Computed values

According to Boltzmann equation in r2SCAN, Be₂PdSe₂S in P4̄m2 (temperature: 300) has a r²SCAN-calculated mean κph at 300 K of 19.9 W/mK, a lowest directional κL at 300 K (r2SCAN, phonon BTE) of 5.88 W/mK, a lattice thermal conductivity anisotropy ratio κ_max/κ_min at 300 K (BTE, r2SCAN) of 4.56, a ⟨Γ/ω⟩ (phonon BTE, r2SCAN, 300 K) of 0.42 % and a relative coherence contribution to the lattice thermal conductivity at 300 K (BTE, r2SCAN) of 0.62 %.
According to Boltzmann equation in r2SCAN, MgAu₂O₄ in C2/c (temperature: 300) has a r²SCAN-calculated mean κph at 300 K of 5.72 W/mK, a lowest directional κL at 300 K (r2SCAN, phonon BTE) of 4.85 W/mK, a lattice thermal conductivity anisotropy ratio κ_max/κ_min at 300 K (BTE, r2SCAN) of 1.50, a mean fractional phonon linewidth ⟨Γ/ω⟩ at T = 300 K from r²SCAN of 2.4 % and a relative coherence contribution to the lattice thermal conductivity at 300 K (BTE, r2SCAN) of 5.23 %.
At the Boltzmann equation in r2SCAN level, Zn₃BeSe₄ in P4̄3m (temperature: 300) shows a r²SCAN-calculated mean κph at 300 K of 15.8 W/mK, a lowest directional κL at 300 K (r2SCAN, phonon BTE) of 15.83 W/mK, a lattice thermal conductivity anisotropy ratio κ_max/κ_min at 300 K (BTE, r2SCAN) of 1.00, a ⟨Γ/ω⟩ (phonon BTE, r2SCAN, 300 K) of 0.65 % and a relative coherence contribution to the lattice thermal conductivity at 300 K (BTE, r2SCAN) of 0.97 %.
According to Boltzmann equation in r2SCAN, Zn₃BeS₄ in P4̄3m (temperature: 300) has a r²SCAN-calculated mean κph at 300 K of 18.0 W/mK, a lowest directional κL at 300 K (r2SCAN, phonon BTE) of 18.03 W/mK, a lattice thermal conductivity anisotropy ratio κ_max/κ_min at 300 K (BTE, r2SCAN) of 1.00, a ⟨Γ/ω⟩ (phonon BTE, r2SCAN, 300 K) of 0.83 % and a relative coherence contribution to the lattice thermal conductivity at 300 K (BTE, r2SCAN) of 1.03 %.
At the Boltzmann equation in r2SCAN level, ZnGa₂GeP₄ in I4̄ (temperature: 300) shows a r²SCAN-calculated mean κph at 300 K of 60.1 W/mK, a lowest directional κL at 300 K (r2SCAN, phonon BTE) of 56.18 W/mK, a lattice thermal conductivity anisotropy ratio κ_max/κ_min at 300 K (BTE, r2SCAN) of 1.11, a ⟨Γ/ω⟩ (phonon BTE, r2SCAN, 300 K) of 0.59 % and a relative coherence contribution to the lattice thermal conductivity at 300 K (BTE, r2SCAN) of 0.25 %.
At the Boltzmann equation in r2SCAN level, K₃Ba₄AgHf₄Ta₄O₂₄ in P4̄3m (temperature: 300) shows a r²SCAN-calculated mean κph at 300 K of 5.38 W/mK, a lowest directional κL at 300 K (r2SCAN, phonon BTE) of 5.38 W/mK, a lattice thermal conductivity anisotropy ratio κ_max/κ_min at 300 K (BTE, r2SCAN) of 1.00 and a mean fractional phonon linewidth ⟨Γ/ω⟩ at T = 300 K from r²SCAN of 1.7 %.
According to Boltzmann equation in r2SCAN, chalcopyrite-type BeSiP₂ (temperature: 300) has a r²SCAN-calculated mean κph at 300 K of 127.0 W/mK, a lowest directional κL at 300 K (r2SCAN, phonon BTE) of 123.91 W/mK, a lattice thermal conductivity anisotropy ratio κ_max/κ_min at 300 K (BTE, r2SCAN) of 1.06, a ⟨Γ/ω⟩ (phonon BTE, r2SCAN, 300 K) of 0.24 % and a relative coherence contribution to the lattice thermal conductivity at 300 K (BTE, r2SCAN) of 0.39 %.
According to Boltzmann equation in r2SCAN, GaAlF₆ in R3̄ (temperature: 300) has a r²SCAN-calculated mean κph at 300 K of 12.4 W/mK, a lowest directional κL at 300 K (r2SCAN, phonon BTE) of 10.96 W/mK, a lattice thermal conductivity anisotropy ratio κ_max/κ_min at 300 K (BTE, r2SCAN) of 1.40, a ⟨Γ/ω⟩ (phonon BTE, r2SCAN, 300 K) of 1.46 % and a relative coherence contribution to the lattice thermal conductivity at 300 K (BTE, r2SCAN) of 2.95 %.
At the Boltzmann equation in r2SCAN level, Ru₂SeS₃ in P2₁ (temperature: 300) shows a r²SCAN-calculated mean κph at 300 K of 19.9 W/mK, a lowest directional κL at 300 K (r2SCAN, phonon BTE) of 18.66 W/mK, a lattice thermal conductivity anisotropy ratio κ_max/κ_min at 300 K (BTE, r2SCAN) of 1.13, a ⟨Γ/ω⟩ (phonon BTE, r2SCAN, 300 K) of 0.38 % and a relative coherence contribution to the lattice thermal conductivity at 300 K (BTE, r2SCAN) of 0.76 %.
At the Boltzmann equation in r2SCAN level, ThRu₂P₂ in Pnma (temperature: 300) shows a r²SCAN-calculated mean κph at 300 K of 8.8 W/mK, a lowest directional κL at 300 K (r2SCAN, phonon BTE) of 7.29 W/mK, a lattice thermal conductivity anisotropy ratio κ_max/κ_min at 300 K (BTE, r2SCAN) of 1.50, a ⟨Γ/ω⟩ (phonon BTE, r2SCAN, 300 K) of 0.86 % and a relative coherence contribution to the lattice thermal conductivity at 300 K (BTE, r2SCAN) of 1.73 %.
At the Boltzmann equation in r2SCAN level, Zn₂SnAs₂Se in I4̄m2 (temperature: 300) shows a r²SCAN-calculated mean κph at 300 K of 13.4 W/mK, a lowest directional κL at 300 K (r2SCAN, phonon BTE) of 9.93 W/mK, a lattice thermal conductivity anisotropy ratio κ_max/κ_min at 300 K (BTE, r2SCAN) of 1.53, a ⟨Γ/ω⟩ (phonon BTE, r2SCAN, 300 K) of 1.04 % and a relative coherence contribution to the lattice thermal conductivity at 300 K (BTE, r2SCAN) of 0.70 %.
At the Boltzmann equation in r2SCAN level, CaHfTeO6 in P312 (temperature: 300) shows a r²SCAN-calculated mean κph at 300 K of 6 W/mK, a lowest directional κL at 300 K (r2SCAN, phonon BTE) of 3.36 W/mK, a lattice thermal conductivity anisotropy ratio κ_max/κ_min at 300 K (BTE, r2SCAN) of 2.16, a ⟨Γ/ω⟩ (phonon BTE, r2SCAN, 300 K) of 1.32 % and a relative coherence contribution to the lattice thermal conductivity at 300 K (BTE, r2SCAN) of 2.67 %.
According to Boltzmann equation in r2SCAN, OsSi₂S₂ in P2₁/c (temperature: 300) has a r²SCAN-calculated mean κph at 300 K of 26.2 W/mK, a lowest directional κL at 300 K (r2SCAN, phonon BTE) of 22.34 W/mK, a lattice thermal conductivity anisotropy ratio κ_max/κ_min at 300 K (BTE, r2SCAN) of 1.30, a ⟨Γ/ω⟩ (phonon BTE, r2SCAN, 300 K) of 0.41 % and a relative coherence contribution to the lattice thermal conductivity at 300 K (BTE, r2SCAN) of 0.34 %.
At the Boltzmann equation in r2SCAN level, chalcopyrite CuAlS2 in I-42d (temperature: 300) shows a r²SCAN-calculated mean κph at 300 K of 7 W/mK, a lowest directional κL at 300 K (r2SCAN, phonon BTE) of 6.86 W/mK, a lattice thermal conductivity anisotropy ratio κ_max/κ_min at 300 K (BTE, r2SCAN) of 1.03, a ⟨Γ/ω⟩ (phonon BTE, r2SCAN, 300 K) of 2.39 % and a relative coherence contribution to the lattice thermal conductivity at 300 K (BTE, r2SCAN) of 1.83 %.
According to Boltzmann equation in r2SCAN, Pt16Sn16S15 in R3 (temperature: 300) has a r²SCAN-calculated mean κph at 300 K of 5.23 W/mK, a lowest directional κL at 300 K (r2SCAN, phonon BTE) of 4.79 W/mK, a lattice thermal conductivity anisotropy ratio κ_max/κ_min at 300 K (BTE, r2SCAN) of 1.28, a mean fractional phonon linewidth ⟨Γ/ω⟩ at T = 300 K from r²SCAN of 0.5 % and a relative coherence contribution to the lattice thermal conductivity at 300 K (BTE, r2SCAN) of 2.85 %.
At the Boltzmann equation in r2SCAN level, BaLa2O4 in Pnma (temperature: 300) shows a r²SCAN-calculated mean κph at 300 K of 1.93 W/mK, a lowest directional κL at 300 K (r2SCAN, phonon BTE) of 1.34 W/mK, a lattice thermal conductivity anisotropy ratio κ_max/κ_min at 300 K (BTE, r2SCAN) of 2.17, a ⟨Γ/ω⟩ (phonon BTE, r2SCAN, 300 K) of 5.00 % and a relative coherence contribution to the lattice thermal conductivity at 300 K (BTE, r2SCAN) of 23.00 %.